First-principles data

A V(Zn)[0] center in Zn4NbTi in F-43m (24-atom cell, chemical potentials of the pure elements) was studied in r²SCAN, where its formation energy equals 1.87 eV. Zr3N2 in R-3c was studied in PET-MAD-S 1.6 (machine-learned potential), where its volume equals 14.5 Å³/atom. A V(S)[0] center in a sheet of Ga3InSe3S (48-atom cell, chemical potentials of the pure elements) was studied in r²SCAN, where its formation energy equals 3.47 eV. Within HSE06, a Bi(Ta) center in Ta2O5 in Cmmm (8.33% Bi doping) is found to have a calculated widest gap near the Fermi level of 3.334 eV and a calculated gap between filled and empty levels of 3.334 eV. When undoped Ta2O5 (phase not stated) is measured, the band gap is 3.85 eV (crystalline). A 2D sheet of 14H polytype of PbI2 (1-layer) was studied in rVV10, where its formation energy equals -0.90 eV/atom. Within HSE06, a P(Ni) center in Ta2NiO6 in P42/mnm (1 in every 4 substituted) is found to have a calculated widest gap near the Fermi level of 1.894 eV, a calculated gap between filled and empty levels of 0.000 eV, a net spin moment of the cell of 5 μB and a largest spin moment on one atom of 1.753 μB. Within PBEsol, a Pb2O3(001) slab in P21/c (slab thickness = 7.2 Å) is found to have a surface energy of 0.73 J/m2. A neutral Ir vacancy in Fe6IrGa in R-3m (32-atom cell) was studied in r2SCAN+rVV10, where its density of states within about 0.4 eV of the Fermi level equals 0.470 states/eV per atom, its spin polarisation near the Fermi level equals -22.25 %, its net spin moment of the cell equals 67.61 μB and its largest spin moment on one atom equals 3.088 μB. Within SCAN+rVV10, the (110) surface of Ca3SnSe4 in P4/mmm (5.9 Å film) is found to have an ionization energy of 4.41 eV. Within rMS-RPBEl, Zr3HfO8 in Pm is found to have a hole mass (harmonic mean over directions) of 1.166 m_e and a median energy of the optical transitions of 8.303 eV. a SnPtRhSc(100) slab in I-4m2 (slab thickness = 8.4 Å) was studied in mBEEF, where its work function equals 4.14 eV. Within N12, P substituting for S (site 3 of 3) in Pb6S5Se in Pmmm (1 in 10) is found to have a calculated widest gap near the Fermi level of 0.354 eV and a calculated gap between filled and empty levels of 0.000 eV. Within r²SCAN, Ag4Au3 in Immm is found to have a volume of 17.4 Å³/atom. Within r²SCAN, a Cl(C) center in GaV2C in P63/mmc (1 in every 8 substituted) is found to have a substitution energy of 3.55 eV. A Co(Ge) center in α-PbO2-type GeO2 (1 in every 8 substituted) was studied in GAM, where its net spin moment of the cell equals 5 μB and its largest spin moment on one atom equals 3.031 μB. Within PET-OMAD-S (machine-learned potential), CuPdSr2As4 in Amm2 is found to have a bulk modulus of 71 GPa. Within PBEsol, PbNiTh in F-43m is found to have a lowest optical phonon at the zone centre (negative if imaginary) of 126.5 cm⁻¹. a PtRhGe(110) slab in F-43m (slab thickness = 8.1 Å) was studied in PBEsol, where its calculated band gap equals 0.00 eV. GaAl3Hf8N4 in R-3m was studied in PBEsol, where its volume equals 15.3 Å³/atom. an InTl4Br5(100) slab in I4/m (slab thickness = 5.2 Å) was studied in r²SCAN, where its surface energy equals 0.14 J/m2. Within r²SCAN, a CaSr5O6(010) slab in C2/m (slab thickness = 5.4 Å) is found to have an ionization energy of 2.80 eV. Within PBEsol, the (110) surface of Hf6N5 in C2/m (13.7 Å film) is found to have a surface energy of 2.52 J/m2. A Sn(Pt)[0] center (5-fold site) in Sn4AgPt3Ba2 in P-4m2 (30-atom cell, chemical potentials of the pure elements) was studied in r2SCAN+SOC (remark: doubtful: it includes the strain energy of another functional's geometry), where its formation energy equals 1.22 eV. A Mg(Ir)[0] center in ZnPtIrMg in F-43m (32-atom cell, chemical potentials of the pure elements) was studied in r²SCAN, where its formation energy equals -0.29 eV. Within r²SCAN, a V(In)[0] center in InSr5Ge2 in Fmmm (32-atom cell, chemical potentials of the pure elements) is found to have a formation energy of 1.33 eV. Within HISS, a Ru2ZrSi2(100) slab in I4/mmm (slab thickness = 4.1 Å) is found to have a calculated band gap of 0.00 eV. Within HISS, the (010) surface of CdZn2O3 in Cc (5.0 Å film) is found to have an electron affinity of 3.48 eV. Within HSE06, a Sn(In) center in InRh3Mg2 in P4/mmm (1 in every 4 substituted) is found to have a density of states within about 0.4 eV of the Fermi level of 0.304 states/eV per atom. an Al2Pd8Sb(110) slab in C2/m (slab thickness = 11.6 Å) was studied in PBEsol, where its work function equals 4.58 eV. Within HSEsol, a Cu3Ni2Mg(0001) slab in R-3m (slab thickness = 6.3 Å) (remark: doubtful) is found to have a density of states within about 0.2 eV of the Fermi level of 0.397 states/eV per atom. An Au(Cu) center in CuMg5O6 in C2/m (1 in every 4 substituted) was studied in r2SCAN+rVV10, where its largest spin moment on one atom equals 0.670 μB. Within optPBE-vdW, a Zn(Pt) center (site 2 of 4) in Pt9NbZr2 in P4/mmm (1 in every 18 substituted) (remark: doubtful: it includes the strain energy of another functional's geometry) is found to have a substitution energy of 1.67 eV.